DFT results

At the LC-ωPBE-D3(BJ)/SMD//B3LYP-D4 level, the aqueous cleavage of the Ge-Ge bond of GeH3-GeH3 (a cluster model of germanium) by OH⁻ (3 further explicit waters, etchant at 1 mol/L, direct path with no adduct) (remark: this method missed its lab check) shows a ΔG of the reactant complex vs. separated reactants (25 °C) of 32.7 kJ mol⁻¹, a ΔG‡ relative to separated reactants at 25 °C (TS1: Ge–O forming, Ge–Ge breaking, H transfer) of 109.1 kJ mol⁻¹, a relative free energy of the post-cleavage intermediate carrying a new group on its center (25 °C, sum of isolated reactants set to zero) of 98.5 kJ mol⁻¹, a ΔG of TS2 vs. separated reactants (H transfer, 25 °C) of 114.1 kJ mol⁻¹ and a relative Gibbs energy of the post-reaction complex (25 °C, separated reactants as zero) of 35.8 kJ mol⁻¹.
According to ωB97M-V/SMD//B3LYP-D4, the H₂SO₄-assisted SiF₃-N(SiH₃)₂ + H2O reaction (aqueous Si–N cleavage, silicon nitride cluster model) (3 further explicit waters, etchant at 1 mol/L, its parts already together, associative path) (remark: this method missed its lab check) has a ΔG of the reactant complex vs. separated reactants (25 °C) of 24.4 kJ mol⁻¹, a ΔG at 25 °C from the separated reactants to the first transition state (Si–O bond formation with hydrogen transfer) of 39.0 kJ mol⁻¹, a ΔG for forming the first intermediate, an adduct, from the separate reactants at 25 °C of 34.4 kJ mol⁻¹, a ΔG of TS2 vs. separated reactants (H transfer, 25 °C) of 47.5 kJ mol⁻¹, a ΔG(IM2) relative to isolated reactants (adduct, T = 25 °C) of 20.7 kJ mol⁻¹ and a free-energy change at 25 °C on going from the isolated reactants to the third transition state (formation of the Si-O bond) of 44.1 kJ mol⁻¹.
According to r²SCAN-D4/SMD//B3LYP-D4, Si-N cleavage in SiH₂(NH₂)-NHSiH₃ (cluster model of H-rich nitride or polysilazane, etchant: OH⁻, solvent: water) (3 further explicit waters, etchant at 1 mol/L, associative path) (remark: this method missed its lab check) has a ΔG of the reactant complex vs. separated reactants (25 °C) of 27.9 kJ mol⁻¹, a ΔG at 25 °C from the separated reactants to the first transition state (Si–O bond formation with hydrogen transfer) of 44.0 kJ mol⁻¹, a G(adduct intermediate) − G(separated reactants) at 25 °C of 8.9 kJ mol⁻¹, a ΔG_TS2 (Si-N breaking + 2 H transfers, T = 25 °C, relative to the free reactants) of 35.4 kJ mol⁻¹ and a relative Gibbs energy of the post-reaction complex (25 °C, separated reactants as zero) of -31.5 kJ mol⁻¹.
At the PBE0-D3(BJ)/SMD//B3LYP-D4 level, the aqueous cleavage of the Ge-Cl bond of Ge(OH)3-Cl by water (3 further explicit waters, in pure water, associative path) (remark: this method missed its lab check) shows a ΔG of the reactant complex vs. separated reactants (25 °C) of 8.9 kJ mol⁻¹, an activation free energy from the separated reactants to the first transition state (Ge–O bond formation) at 25 °C of 24.9 kJ mol⁻¹, a ΔG for forming the first intermediate, an adduct, from the separate reactants at 25 °C of 7.9 kJ mol⁻¹, a ΔG(IM2) relative to isolated reactants (adduct, T = 25 °C) of 19.1 kJ mol⁻¹, a relative Gibbs energy of TS3 (Ge-Cl scission, 25 °C, separated reactants = 0) of 25.1 kJ mol⁻¹ and a relative Gibbs energy of the post-reaction complex (25 °C, separated reactants as zero) of 5.4 kJ mol⁻¹.
At the ωB97M-V/SMD//B3LYP-D4 level, the aqueous oxidation of the Ge-H bond of GeH(GeH3)2-H (a cluster model of germanium) by peracetic acid with HF (3 further explicit waters, etchant at 1 mol/L, its parts already together, one-step oxidation) (remark: this method missed its lab check) shows a ΔG of the reactant complex vs. separated reactants (25 °C) of 20.3 kJ mol⁻¹ and a relative Gibbs energy of the post-reaction complex (25 °C, separated reactants as zero) of -341.4 kJ mol⁻¹.
At the LC-ωPBE-D3(BJ)/SMD//B3LYP-D4 level, the aqueous cleavage of the Ga-O bond of Ga(OH)2(H2O)-OSn(OH)3 (a cluster model of an oxide of In, Ga, Zn or Sn, such as IGZO or ITO) by F⁻ (3 further explicit waters, etchant at 1 mol/L, a path on which the metal first binds the new group) (remark: this method missed its lab check; includes the metal's uptake of water; the metal may hold too few waters; forms with a further bridge, which can be much lower, were left out) shows a ΔG of the reactant complex vs. separated reactants (25 °C) of -58.0 kJ mol⁻¹, a ΔG at 25 °C from the separated reactants to the first transition state (Ga–F bond formation with hydrogen transfer) of -38.2 kJ mol⁻¹, a Gibbs free energy of the intermediate (bond intact, new non-water ligand on the metal) relative to the separated reactants at 25 °C of -66.7 kJ mol⁻¹, a ΔG‡(TS2) with respect to the separated reactants for Ga–O bond scission at 25 °C of -49.1 kJ mol⁻¹ and a relative Gibbs energy of the post-reaction complex (25 °C, separated reactants as zero) of -51.6 kJ mol⁻¹.
At the PBE0-D3(BJ)/SMD//B3LYP-D4 level, the Si(OSiH₃)₃-CH₃ + H₂SO₅ reaction in water (Si–C bond oxidation, low-k OSG cluster model) (3 further explicit waters, etchant at 1 mol/L, its parts already together, multistep oxidation) (remark: this method missed its lab check) shows a ΔG of the reactant complex vs. separated reactants (25 °C) of 29.4 kJ mol⁻¹, a Gibbs activation energy ΔG‡ of TS1 measured from the separate reactants (2 H transfers with formation of the Si-O bond, 25 °C) of 114.6 kJ mol⁻¹, a G(adduct intermediate) − G(separated reactants) at 25 °C of 110.3 kJ mol⁻¹, a Gibbs energy of the second transition state relative to the separated reactants (C-O forms, Si-C breaks, O-O breaks and H transfer, 25 °C) of 155.0 kJ/mol and a relative Gibbs energy of the post-reaction complex (25 °C, separated reactants as zero) of -312.8 kJ mol⁻¹.
At the ωB97M-V/SMD//B3LYP-D4 level, the In(OH)₂(H₂O)-PH₂ + HO₂⁻ reaction in aqueous solution (In–P bond oxidation, InP cluster model) (3 further explicit waters, etchant at 1 mol/L, multistep oxidation) (remark: this method missed its lab check; includes the metal's uptake of water; the metal may hold too few waters) shows a ΔG of the reactant complex vs. separated reactants (25 °C) of -36.2 kJ mol⁻¹, a Gibbs energy of the first intermediate relative to the separated reactants (with the bond whole and no new group other than water on the metal after the oxidant has split, 25 °C) of -348.9 kJ/mol, a Gibbs energy of the In–O bond-forming transition state (TS2) at 25 °C measured from the reactants at infinite separation of -335.0 kJ mol⁻¹, a Gibbs energy of the second intermediate relative to the separated reactants (with the bond whole and a new group other than water on the metal after the oxidant has split, 25 °C) of -336.4 kJ/mol, a ΔG‡ of TS3 (step with 2 H transfers) with respect to the separated reactants at 25 °C of -307.8 kJ mol⁻¹ and a Gibbs energy of the third intermediate relative to the separated reactants (with the bond whole and a new group other than water on the metal after the oxidant has split, 25 °C) of -320.0 kJ/mol.
According to r²SCAN-D4/SMD//B3LYP-D4, the aqueous cleavage of the Si-O bond of Si(CH(CH3)2)(OH)2-OSiH3 (a cluster model of a low-k film or a silane's monolayer) by water (helped by H3PO4) (3 further explicit waters, etchant at 1 mol/L, associative path) (remark: this method missed its lab check) has a ΔG of the reactant complex vs. separated reactants (25 °C) of 6.3 kJ mol⁻¹, a ΔG at 25 °C from the separated reactants to the first transition state (Si–O bond formation with hydrogen transfer) of 91.4 kJ mol⁻¹, a G(adduct intermediate) − G(separated reactants) at 25 °C of 92.4 kJ mol⁻¹ and a relative Gibbs energy of the post-reaction complex (25 °C, separated reactants as zero) of 33.5 kJ mol⁻¹.
At the ωB97M-V/C-PCM//B3LYP-D4 level, the attack of HF₂⁻(aq) that breaks the Sn–O bond of Sn(OH)₃-OSi(OH)₃ (a cluster representing tin silicate) (3 further explicit waters, etchant at 1 mol/L, a path on which the metal first binds the new group) (remark: this method missed its lab check; includes the metal's uptake of water; the metal may hold too few waters; forms with a further bridge, which can be much lower, were left out) shows a ΔG of the reactant complex vs. separated reactants (25 °C) of -56.5 kJ mol⁻¹, an activation free energy from the separated reactants to the first transition state (Sn–F bond formation) at 25 °C of -17.0 kJ mol⁻¹, a relative free energy ΔG of IM1 at 25 °C (bond still intact, new ligand other than water at the metal centre, separated reactants taken as zero) of -93.6 kJ mol⁻¹, a Gibbs energy of the Sn–F bond-forming transition state (TS2) at 25 °C measured from the reactants at infinite separation of -42.3 kJ mol⁻¹, a Gibbs free energy of the second intermediate (bond intact, new non-water ligand on the metal) relative to the separated reactants at 25 °C of -116.2 kJ mol⁻¹ and a ΔG‡ of TS3 (step with 2 H transfers) with respect to the separated reactants at 25 °C of -85.6 kJ mol⁻¹.
At the LC-ωPBE-D3(BJ)/SMD//B3LYP-D4 level, the aqueous etch step in which H2O, aided by ethylenediamine (en), breaks the Si-O bond of the SiO₂ model cluster Si(OSiH₃)(OH)₂-OSiH₃ (3 further explicit waters, etchant at 1 mol/L, associative path) (remark: this method missed its lab check) shows a ΔG of the reactant complex vs. separated reactants (25 °C) of -5.5 kJ mol⁻¹, a Gibbs activation energy ΔG‡ of TS1 measured from the separate reactants (2 H transfers with formation of the Si-O bond, 25 °C) of 46.3 kJ mol⁻¹, a G(adduct intermediate) − G(separated reactants) at 25 °C of 21.7 kJ mol⁻¹, a ΔG‡(TS2) with respect to the separated reactants for Si–O bond scission at 25 °C of 52.7 kJ mol⁻¹ and a relative Gibbs energy of the post-reaction complex (25 °C, separated reactants as zero) of 6.4 kJ mol⁻¹.
According to DLPNO-CCSD(T)/CBS//B3LYP-D4 plus ωB97M-V/SMD solvation, the Si–Si bond-breaking reaction of Si(SiH₃)(OH)₂-SiH₃, a cluster model for silicon, with HF plus HCl in water (3 further explicit waters, etchant at 1 mol/L, its parts already together, associative path) (remark: this method missed its lab check) has a ΔG of the reactant complex vs. separated reactants (25 °C) of 18.8 kJ mol⁻¹, a ΔG at 25 °C from the separated reactants to the first transition state (Si–F bond formation with hydrogen transfer) of 72.2 kJ mol⁻¹, a G(adduct intermediate) − G(separated reactants) at 25 °C of 63.3 kJ mol⁻¹, a Gibbs energy at 25 °C of the second activated complex (Si–Si bond scission and 2 hydrogen transfers) taking the separated reactants as zero of 90.1 kJ mol⁻¹ and a relative Gibbs energy of the post-reaction complex (25 °C, separated reactants as zero) of -113.3 kJ mol⁻¹.
According to r²SCAN-D4/SMD//B3LYP-D4, the ring opening of SiF₂O(SiH₂O) (a cluster model for strained SiO₂) by HF in water at the Si–O bond of SiF₂-O (3 further explicit waters, etchant at 1 mol/L, associative path) (remark: this method missed its lab check) has a ΔG of the reactant complex vs. separated reactants (25 °C) of 29.0 kJ mol⁻¹, a ΔG for forming the first intermediate, an adduct, from the separate reactants at 25 °C of -35.8 kJ mol⁻¹, a Gibbs energy at 25 °C of the 2nd TS (Si–F bond formation, 2 hydrogen transfers) minus that of the separated reactants of -0.7 kJ mol⁻¹, a ΔG(IM2) relative to isolated reactants (adduct, T = 25 °C) of -51.2 kJ mol⁻¹, a Gibbs energy of the third reaction intermediate (adduct) minus the summed Gibbs energies of the individual reactants at 25 °C of -59.3 kJ mol⁻¹ and a relative Gibbs energy of TS3 (Si-O scission, 25 °C, separated reactants = 0) of -49.0 kJ mol⁻¹.
According to DLPNO-CCSD(T)/CBS//B3LYP-D4 plus ωB97M-V/SMD solvation, the aqueous cleavage of the Ga-P bond of Ga(OH)2(H2O)-PH2 (a cluster model of GaP) by HF (2 further explicit waters, etchant at 1 mol/L, a path on which the metal first binds the new group) (remark: this method missed its lab check; includes the metal's uptake of water; the metal may hold too few waters) has a ΔG of the reactant complex vs. separated reactants (25 °C) of 1.2 kJ mol⁻¹, a Gibbs energy of the first transition state relative to the separated reactants (Ga-F forms, Ga-O breaks and 2 H transfers, 25 °C) of 40.8 kJ/mol, a relative free energy ΔG of IM1 at 25 °C (bond still intact, new ligand other than water at the metal centre, separated reactants taken as zero) of -18.6 kJ mol⁻¹, a ΔG of TS2 vs. separated reactants (H transfer, 25 °C) of 53.2 kJ mol⁻¹, a Gibbs free energy of the second intermediate (bond intact, new non-water ligand on the metal) relative to the separated reactants at 25 °C of 0.7 kJ mol⁻¹ and a relative Gibbs energy of the post-reaction complex (25 °C, separated reactants as zero) of -22.9 kJ mol⁻¹.
According to r²SCAN-D4/SMD//B3LYP-D4, the breaking of the Ti-O bond by HCl(aq) in titanium silicate modeled as the cluster Ti(OH)₃-OSi(OH)₃ (3 further explicit waters, etchant at 1 mol/L, its parts already together, a path on which the metal first binds the new group) (remark: this method missed its lab check; includes the metal's uptake of water; the metal may hold too few waters; forms with a further bridge, which can be much lower, were left out) has a ΔG of the reactant complex vs. separated reactants (25 °C) of -18.0 kJ mol⁻¹, an activation free energy from the separated reactants to the first transition state (Ti–Cl bond formation) at 25 °C of -11.7 kJ mol⁻¹, a relative free energy ΔG of IM1 at 25 °C (bond still intact, new ligand other than water at the metal centre, separated reactants taken as zero) of -18.2 kJ mol⁻¹, a ΔG of TS2 vs. separated reactants (H transfer, 25 °C) of 5.8 kJ mol⁻¹, a Gibbs free energy of the second intermediate (bond intact, new non-water ligand on the metal) relative to the separated reactants at 25 °C of 5.7 kJ mol⁻¹ and a relative Gibbs energy of TS3 (Ti-O scission, 25 °C, separated reactants = 0) of 15.9 kJ mol⁻¹.
At the ωB97M-V/C-PCM//B3LYP-D4 level, the aqueous cleavage of the P-O bond of PO(OH)2-OPO(OH)2 (a cluster model of phosphosilicate glass) by OH⁻ (3 further explicit waters, etchant at 1 mol/L, dissociative path) (remark: this method missed its lab check) shows a ΔG of the reactant complex vs. separated reactants (25 °C) of -112.7 kJ mol⁻¹, an intermediate-state free energy ΔG measured from the separate reactants at 25 °C (bond ruptured, nothing bound in its place) of -9.4 kJ mol⁻¹ and a relative Gibbs energy of the post-reaction complex (25 °C, separated reactants as zero) of -148.0 kJ mol⁻¹.
At the ωB97M-V/C-PCM//B3LYP-D4 level, the aqueous-phase oxidation of Si(SiH₃)₂(OH)-SiH₃ (a model cluster for silicon) by HO₂⁻ at the Si-Si bond (1 further explicit water, etchant at 1 mol/L, multistep oxidation) (remark: this method missed its lab check; with so few waters the separated reactants lie too high, so the etchant seems too reactive) shows a ΔG of the reactant complex vs. separated reactants (25 °C) of -25.2 kJ mol⁻¹, an activation free energy from the separated reactants to the first transition state (Si–O bond formation) at 25 °C of -3.7 kJ mol⁻¹, a G(adduct intermediate) − G(separated reactants) at 25 °C of -24.1 kJ mol⁻¹ and a relative Gibbs energy of the post-reaction complex (25 °C, separated reactants as zero) of -550.8 kJ mol⁻¹.
At the PBE0-D3(BJ)/SMD//B3LYP-D4 level, the reaction in water of the OH⁻ anion with the silicon nitride model compound Si(NHSiH₃)₂(OH)-NHSiH₃ to break the Si–N bond (3 further explicit waters, etchant at 1 mol/L, associative path) (remark: this method missed its lab check) shows a ΔG of the reactant complex vs. separated reactants (25 °C) of -10.3 kJ mol⁻¹, an activation free energy from the separated reactants to the first transition state (Si–O bond formation) at 25 °C of 52.9 kJ mol⁻¹, a ΔG for forming the first intermediate, an adduct, from the separate reactants at 25 °C of 28.7 kJ mol⁻¹, a ΔG of TS2 vs. separated reactants (H transfer, 25 °C) of 52.3 kJ mol⁻¹, a ΔG(IM2) relative to isolated reactants (adduct, T = 25 °C) of 55.0 kJ mol⁻¹ and a relative Gibbs energy of the post-reaction complex (25 °C, separated reactants as zero) of -35.3 kJ mol⁻¹.
According to ωB97M-V/SMD//B3LYP-D4, Ge-Si bond breaking by HF(aq) in SiGe modeled as a GeHF₂-SiH₃ cluster (3 further explicit waters, etchant at 1 mol/L, direct path with no adduct) (remark: this method missed its lab check) has a ΔG of the reactant complex vs. separated reactants (25 °C) of 19.9 kJ mol⁻¹, a free energy of activation for Ge–F bond formation with Ge–Si bond cleavage and 3 hydrogen transfers at 25 °C, measured from the isolated reactants of 186.1 kJ mol⁻¹ and a relative Gibbs energy of the post-reaction complex (25 °C, separated reactants as zero) of -1.2 kJ mol⁻¹.
According to DLPNO-CCSD(T)/CBS//B3LYP-D4 plus ωB97M-V/SMD solvation, the cleavage of the Si-N bond in Si(NH₂)₂F-NH₂ (a Si3N4 model cluster) by aqueous F⁻ (3 further explicit waters, etchant at 1 mol/L, associative path) (remark: this method missed its lab check) has a ΔG of the reactant complex vs. separated reactants (25 °C) of 40.3 kJ mol⁻¹, an activation free energy from the separated reactants to the first transition state (Si–O bond formation) at 25 °C of 72.5 kJ mol⁻¹, a ΔG for forming the first intermediate, an adduct, from the separate reactants at 25 °C of 58.7 kJ mol⁻¹, a Gibbs free energy of TS2 (2 H transfers) relative to the separated reactants at 25 °C of 79.9 kJ mol⁻¹, a ΔG(IM2) relative to isolated reactants (adduct, T = 25 °C) of -7.4 kJ mol⁻¹ and a Gibbs energy of the third reaction intermediate (adduct) minus the summed Gibbs energies of the individual reactants at 25 °C of -1.3 kJ mol⁻¹.
According to ωB97M-V/SMD//B3LYP-D4, the aqueous cleavage of the Si-N bond of SiF3-NHSiH3 (a cluster model of silicon nitride) by HF (3 further explicit waters, etchant at 1 mol/L, associative path) (remark: this method missed its lab check) has a ΔG of the reactant complex vs. separated reactants (25 °C) of 28.3 kJ mol⁻¹, a Gibbs activation energy ΔG‡ of TS1 measured from the separate reactants (2 H transfers with formation of the Si-F bond, 25 °C) of 33.0 kJ mol⁻¹, a ΔG for forming the first intermediate, an adduct, from the separate reactants at 25 °C of -0.8 kJ mol⁻¹, a Gibbs free energy of TS2 (2 H transfers) relative to the separated reactants at 25 °C of 2.1 kJ mol⁻¹, a ΔG(IM2) relative to isolated reactants (adduct, T = 25 °C) of -24.0 kJ mol⁻¹ and a free-energy change at 25 °C on going from the isolated reactants to the third transition state (formation of the Si-O bond) of -12.8 kJ mol⁻¹.
At the DLPNO-CCSD(T)/CBS//B3LYP-D4 plus ωB97M-V/SMD solvation level, Si–Si bond cleavage by water in the Si cluster model SiH₂(OH)-Si(OH)₃ in the aqueous phase (3 further explicit waters, in pure water, associative path) (remark: this method missed its lab check) shows a ΔG of the reactant complex vs. separated reactants (25 °C) of 6.6 kJ mol⁻¹, a ΔG at 25 °C from the separated reactants to the first transition state (Si–O bond formation with hydrogen transfer) of 105.9 kJ mol⁻¹, a ΔG for forming the first intermediate, an adduct, from the separate reactants at 25 °C of 104.0 kJ mol⁻¹, a ΔG_TS2 (Si-Si breaking, T = 25 °C, relative to the free reactants) of 130.1 kJ mol⁻¹, a ΔG(separated reactants → Int2) at 25 °C, with the bond cleaved and a new substituent on the central atom of 89.3 kJ mol⁻¹ and a ΔG‡ of TS3 (step with 3 H transfers) with respect to the separated reactants at 25 °C of 102.3 kJ mol⁻¹.
At the ωB97M-V/C-PCM//B3LYP-D4 level, the aqueous-phase hydrolysis of the Ge-Si linkage by H₃O⁺ in the GeH₂(SiH₃)-SiH₃ cluster representing SiGe (3 further explicit waters, etchant at 1 mol/L, direct path with no adduct) (remark: this method missed its lab check) shows a ΔG of the reactant complex vs. separated reactants (25 °C) of 45.4 kJ mol⁻¹, a free energy of activation for Ge–O bond formation with Ge–Si bond cleavage and 2 hydrogen transfers at 25 °C, measured from the isolated reactants of 207.7 kJ mol⁻¹ and a relative Gibbs energy of the post-reaction complex (25 °C, separated reactants as zero) of 44.2 kJ mol⁻¹.
At the ωB97M-V/C-PCM//B3LYP-D4 level, the aqueous cleavage of the Hf-O bond of Hf(OH)3-OAl(OH)2(H2O) (a cluster model of doped or mixed HfO2) by H3PO4 (3 further explicit waters, etchant at 1 mol/L, a path on which the metal first binds the new group) (remark: this method missed its lab check; includes the metal's uptake of water; the metal may hold too few waters; forms with a further bridge, which can be much lower, were left out) shows a ΔG of the reactant complex vs. separated reactants (25 °C) of -17.7 kJ mol⁻¹, a relative free energy ΔG of IM1 at 25 °C (bond still intact, new ligand other than water at the metal centre, separated reactants taken as zero) of -79.1 kJ mol⁻¹, a ΔG of TS2 vs. separated reactants (H transfer, 25 °C) of -51.7 kJ mol⁻¹, a Gibbs free energy of the second intermediate (bond intact, new non-water ligand on the metal) relative to the separated reactants at 25 °C of -157.5 kJ mol⁻¹, a relative Gibbs energy of TS3 (Hf-O scission, 25 °C, separated reactants = 0) of -65.5 kJ mol⁻¹ and a relative Gibbs energy of the post-reaction complex (25 °C, separated reactants as zero) of -65.0 kJ mol⁻¹.